Calculated properties

1. CH3CH2I on Cp-precovered Rh(111) (1.9 Cp/nm²), surface cell area 1.57 nm²: rev-vdW-DF2 shortest bond from adsorbate I to surface Rh 2.67 Å, longest C-H bond length within the adsorbate 1.11 Å, C-C bond length within the adsorbate 1.50 Å, C-I bond length within the adsorbate 2.29 Å
2. HCOOH* → CHOH* + O* on Mo(110) precovered with 1.7 C6H6/nm², surface cell area 1.75 nm²: rev-vdW-DF2 (remark: this method missed its lab check on clean surfaces' barriers; the barrier may be too high, as the path starts above the reactants' lowest state; any barrier to entering the layer is left out) energy of the transition state relative to the gas-phase reactant -1.23 eV
3. the reaction SiHCl3* → SiHCl2* + Cl* on Si-terminated IrSi(011) (axes b < a < c) precovered with 2.5 CH2CHCH2 per nm², 1.57 nm² cell: optB88-vdW//rev-vdW-DF2 (remark: the same calculation in rev-vdW-DF2 missed its lab check on clean surfaces' barriers; the barrier may be too high, as the path starts above the reactants' lowest state; the layer rearranges into a higher form than its reference, and a lower one may exist; the saddle is mainly another motion than the bond's breaking; further bonds break past the saddle) activation barrier from the adsorbed reactant 0.64 eV, reverse activation barrier from the separately adsorbed products 1.63 eV, energy of the transition state relative to the gas-phase reactant 0.12 eV
4. Cl_i in a-In-Ga-O (In:Ga = 1:5), at a site hosting a chloride anion at q = -1, Cl coordinated to In (2.58 Å) and Ga (2.65 Å), E_F = E_C, ½Cl2 reference: DD-PBE0 (remark: a learned potential made the glass; not checked against measurements; one site in one model) formation energy (charge -1) -1.17 eV
5. molybdenum carbide (Mo2C) (space group Pbcn, No. 60), uniaxial tension along [001] in the ζ-Fe2N-type cell (a < c < b), remaining stress components fully relaxed: r²SCAN transverse strain (perpendicular to the load and to [100], at 1% tensile strain) -0.2 %, transverse strain (perpendicular to the load and to [100], at 2.5% tensile strain) -0.4 %, transverse strain (perpendicular to the load and to [100], at 5% tensile strain) -0.9 %, transverse strain (perpendicular to the load and to [100], at 7.5% tensile strain) -1.4 %, transverse strain (perpendicular to the load and to [100], at 10% tensile strain) -2.0 %, transverse strain (perpendicular to the load and to [100], at 12.5% tensile strain) -2.6 %
6. tantalum nitride (Ta4N5) (space group I4/m, No. 87), niobium interstitial migration: optB86b-vdW on r2SCAN geometries (remark: not checked against measurements) migration barrier (along [001]) 5.34 eV, upper bound on the migration barrier (in all three dimensions) 5.34 eV, solution energy at the highest saddle (against bulk Nb) 5.58 eV
7. gaseous MoO2Br, name: bromodioxomolybdenum: binary-encounter-Bethe (BEB) theory on G0W0 levels//ωB97X-D3(BJ) (remark: not checked against measurements) peak total electron-impact ionization cross section 11.4 Å², electron energy at the peak of the ionization cross section 80 eV
8. amorphous In-Ga-O with In:Ga = 2:1, O atom (bonded to 2 In and 2 Ga; 3.07 Å from the defect) at an O vacancy (charge 0; the missing O was bonded to 4 In; nearest metals In at 1.8 Å, In at 2.1 Å, In at 2.3 Å, In at 2.7 Å and Ga at 3.7 Å): HSE06 on r2SCAN geometries (remark: such values missed their lab check; a learned potential made the glass) quadrupole coupling C_Q of ¹⁷O 3.37 MHz
9. interstitial H near the Si(001)/Si3N4 interface, z = 1.5 Å into a-Si3N4 (z = 0 at interface 2), nearest bonded atoms 1 N at q = +1 and 1 Si at q = -1: HSE (remark: one site in one model; the H stays a proton, with its electrons on the stack's own atoms; this method missed its lab check) isotropic Si-29 hyperfine coupling of the atom with the most spin (charge state 0) -1067.2 MHz
10. clean GaP(110) surface, reaction Sb(CH3)3(g) → Sb(CH3)2* + CH3* (dissociative adsorption; Sb(CH3)2 goes to the P atom and CH3 to the Ga atom) at two bonded surface atoms (bare Ga and bare P), 1.25 nm² supercell: transition-state theory on r2SCAN+rVV10 (remark: this method missed its lab check on barriers; a higher saddle may lie on the way) log10 of the rate of crossing the barrier in s⁻¹ (from the gas at 1 Torr, per free site, 400 °C) -3.6, log10 of the rate of crossing the barrier in s⁻¹ (from the gas at 1 Torr, per free site, 550 °C) -2.7, log10 of the rate of crossing the barrier in s⁻¹ (from the gas at 1 Torr, per free site, 700 °C) -2.1, log10 of the rate constant of crossing the barrier in s⁻¹ (from the adsorbed state, 400 °C) -0.9, log10 of the rate constant of crossing the barrier in s⁻¹ (from the adsorbed state, 550 °C) 1.5, log10 of the rate constant of crossing the barrier in s⁻¹ (from the adsorbed state, 700 °C) 3.2
11. α-cristobalite SiO2(101) with 4.9 single silanols per nm², band of the symmetric C-H stretch of CH3 bonded to C (one mode per cell) at the reacting site after the step O-H* + Hf(MeCp)2Me(OMe) → O-Hf(MeCp)Me(OMe)* + MeCpH, 1.6 nm² cell: rev-vdW-DF2 (remark: such values missed their lab check in r2SCAN+rVV10; the product may have lower forms) harmonic wavenumber 2937 cm-1
12. wurtzite BeO, vacancy–hydrogen defect pair (Va_O–H_i), charge -3, atom: O with 3 Be at 1.52 to 1.57 Å, 2.1 Å from the defect: HSE06 ΔSCF on r2SCAN geometries (remark: such values missed their lab check) core-level O 1s binding-energy shift (relative to the perfect crystal) -3.39 eV